Computed values

Q: What does r²SCAN+rVV10 give for ordered NbW0.5Mo0.5Se4 (Imm2) ((010) biaxial strain, ε = +3%) (remark: doubtful)?
A: The density of states within about 0.4 eV of the Fermi level is 0.386 states/eV per atom.